Calculated properties

## hexagonal BaFe2Al9 in P6/mmm, neutral iron vacancy (V_Fe), 24-atom cell
LDA results
density of states N(E) averaged over approximately E_F ± 0.4 eV: 0.443 states/eV per atom